{"formula": "tetragonal Sn8Ga5KO16", "sg": "I-4", "case": "gap: G0W0, wavelength: 589, thickness: 500", "xc": "r²SCAN with independent particles and G0W0's gap, at 589 nm", "sub-direct-gap refractive index n(589 nm)": 1.86, "birefringence at 589 nm (if below the direct band gap)": 0.014}
{"formula": "LiBrO3·H2O", "sg": "P1", "case": "gap: HSE06, wavelength: 589, thickness: 500", "xc": "r²SCAN with independent particles and HSE06's gap, at 589 nm", "sub-direct-gap refractive index n(589 nm)": 1.75, "birefringence at 589 nm (if below the direct band gap)": 0.285}
{"formula": "tetragonal MgK2H4", "sg": "I4/mmm", "case": "gap: HSE06, wavelength: 589, thickness: 500", "xc": "r²SCAN+rVV10 with independent particles and HSE06's gap, at 589 nm", "sub-direct-gap refractive index n(589 nm)": 1.74, "birefringence at 589 nm (if below the direct band gap)": 0.000}
{"formula": "beta-InCl", "case": "gap: HSE06, wavelength: 589, thickness: 500", "xc": "r²SCAN+rVV10 with independent particles and HSE06's gap, at 589 nm", "sub-direct-gap refractive index n(589 nm)": 2.47, "birefringence at 589 nm (if below the direct band gap)": 0.218}
{"formula": "triclinic Li2SeCl6", "sg": "P1", "case": "gap: HSE06, wavelength: 589, thickness: 500", "xc": "r²SCAN+rVV10 with independent particles and HSE06's gap, at 589 nm", "sub-direct-gap refractive index n(589 nm)": 2.28, "birefringence at 589 nm (if below the direct band gap)": 0.057}
{"formula": "BiOI", "sg": "C2/m", "case": "gap: HSE06, wavelength: 589, thickness: 500", "xc": "r²SCAN+D4 with independent particles and HSE06's gap, at 589 nm", "sub-direct-gap refractive index n(589 nm)": 2.76, "birefringence at 589 nm (if below the direct band gap)": 0.873}
{"formula": "CdSnSCl2", "sg": "Cmcm", "case": "gap: HSE06, wavelength: 589, thickness: 500", "xc": "r²SCAN with independent particles and HSE06's gap, at 589 nm", "sub-direct-gap refractive index n(589 nm)": 2.33, "birefringence at 589 nm (if below the direct band gap)": 0.098}
{"formula": "rhombohedral CsBrF6", "sg": "R-3", "case": "gap: own, wavelength: 589, thickness: 500", "xc": "r²SCAN+rVV10 with independent particles and r²SCAN+rVV10's gap, at 589 nm", "sub-direct-gap refractive index n(589 nm)": 1.87, "birefringence at 589 nm (if below the direct band gap)": 0.001}
{"formula": "triclinic Rb3NO2Br2", "sg": "P1", "case": "gap: HSE06, wavelength: 589, thickness: 500", "xc": "r²SCAN+rVV10 with independent particles and HSE06's gap, at 589 nm", "sub-direct-gap refractive index n(589 nm)": 1.56, "birefringence at 589 nm (if below the direct band gap)": 0.104}
{"formula": "Ca(SCN)2", "sg": "C2/c", "case": "gap: own, wavelength: 589, thickness: 500", "xc": "r²SCAN with independent particles and r²SCAN's gap, at 589 nm", "sub-direct-gap refractive index n(589 nm)": 2.16, "birefringence at 589 nm (if below the direct band gap)": 0.660}
{"formula": "GeBrCl4", "sg": "P-3", "case": "gap: HSE06, wavelength: 589, thickness: 500", "xc": "r²SCAN with independent particles and HSE06's gap, at 589 nm", "sub-direct-gap refractive index n(589 nm)": 1.65, "birefringence at 589 nm (if below the direct band gap)": 0.107}
{"formula": "cubic TaK4Se4F", "sg": "P-43m", "case": "gap: G0W0, wavelength: 589, thickness: 500", "xc": "r²SCAN with independent particles and G0W0's gap, at 589 nm", "sub-direct-gap refractive index n(589 nm)": 1.91, "birefringence at 589 nm (if below the direct band gap)": 0.000}
{"formula": "orthorhombic ZrRb4Te3Se", "sg": "Pnma", "case": "gap: HSE06, wavelength: 589, thickness: 500", "xc": "r²SCAN with independent particles and HSE06's gap, at 589 nm", "sub-direct-gap refractive index n(589 nm)": 2.22, "birefringence at 589 nm (if below the direct band gap)": 0.080}
{"formula": "Sc2(CN2)3", "sg": "C2/m", "case": "gap: HSE06, wavelength: 589, thickness: 500", "xc": "r²SCAN with independent particles and HSE06's gap, at 589 nm", "sub-direct-gap refractive index n(589 nm)": 2.13, "birefringence at 589 nm (if below the direct band gap)": 0.882}
{"formula": "Na3TlF6", "sg": "R3", "case": "gap: HSE06, wavelength: 589, thickness: 500", "xc": "r²SCAN+rVV10 with independent particles and HSE06's gap, at 589 nm", "sub-direct-gap refractive index n(589 nm)": 1.47, "birefringence at 589 nm (if below the direct band gap)": 0.008}
{"formula": "Ba(N3)Cl", "sg": "P21/m", "case": "gap: HSE06, wavelength: 589, thickness: 500", "xc": "r²SCAN with independent particles and HSE06's gap, at 589 nm", "sub-direct-gap refractive index n(589 nm)": 1.89, "birefringence at 589 nm (if below the direct band gap)": 0.591}
{"formula": "triclinic GaZn3NaO5", "sg": "P1", "case": "gap: HSE06, wavelength: 589, thickness: 500", "xc": "r²SCAN with independent particles and HSE06's gap, at 589 nm", "sub-direct-gap refractive index n(589 nm)": 1.89, "birefringence at 589 nm (if below the direct band gap)": 0.005}
{"formula": "monoclinic U2Cs2O7", "sg": "C2/m", "case": "gap: HSE06, wavelength: 589, thickness: 500", "xc": "PBEsol with independent particles and HSE06's gap, at 589 nm", "sub-direct-gap refractive index n(589 nm)": 2.00, "birefringence at 589 nm (if below the direct band gap)": 0.114}
{"formula": "rhombohedral HfBa2SbO6", "sg": "R3m", "case": "gap: G0W0, wavelength: 589, thickness: 500", "xc": "r²SCAN with independent particles and G0W0's gap, at 589 nm", "sub-direct-gap refractive index n(589 nm)": 2.13, "birefringence at 589 nm (if below the direct band gap)": 0.029}
{"formula": "orthorhombic Li2NaH3", "sg": "Immm", "case": "gap: HSE06, wavelength: 589, thickness: 500", "xc": "r²SCAN with independent particles and HSE06's gap, at 589 nm", "sub-direct-gap refractive index n(589 nm)": 1.82, "birefringence at 589 nm (if below the direct band gap)": 0.033}
{"formula": "tetragonal GaHgBSe4", "sg": "I-4", "case": "gap: G0W0, wavelength: 589, thickness: 500", "xc": "r²SCAN+rVV10 with independent particles and G0W0's gap, at 589 nm", "sub-direct-gap refractive index n(589 nm)": 2.94, "birefringence at 589 nm (if below the direct band gap)": 0.035}
{"formula": "tetragonal SnInF3", "sg": "P4mm", "case": "gap: HSE06, wavelength: 589, thickness: 500", "xc": "r²SCAN with independent particles and HSE06's gap, at 589 nm", "sub-direct-gap refractive index n(589 nm)": 1.95, "birefringence at 589 nm (if below the direct band gap)": 0.045}
{"formula": "trigonal MoKAsO6", "sg": "P312", "case": "gap: G0W0, wavelength: 589, thickness: 500", "xc": "r²SCAN with independent particles and G0W0's gap, at 589 nm", "sub-direct-gap refractive index n(589 nm)": 2.03, "birefringence at 589 nm (if below the direct band gap)": 0.213}
{"formula": "tetragonal GaCsO2", "sg": "I-42d", "case": "gap: HSE06, wavelength: 589, thickness: 500", "xc": "r²SCAN with independent particles and HSE06's gap, at 589 nm", "sub-direct-gap refractive index n(589 nm)": 1.81, "birefringence at 589 nm (if below the direct band gap)": 0.015}
{"formula": "cubic perovskite CdCsF3", "case": "gap: own, wavelength: 589, thickness: 500", "xc": "r²SCAN with independent particles and r²SCAN's gap, at 589 nm", "sub-direct-gap refractive index n(589 nm)": 1.63, "birefringence at 589 nm (if below the direct band gap)": 0.000}
{"formula": "triclinic Sn2GaBr5", "sg": "P-1", "case": "gap: HSE06, wavelength: 589, thickness: 500", "xc": "r²SCAN with independent particles and HSE06's gap, at 589 nm", "sub-direct-gap refractive index n(589 nm)": 2.45, "birefringence at 589 nm (if below the direct band gap)": 0.090}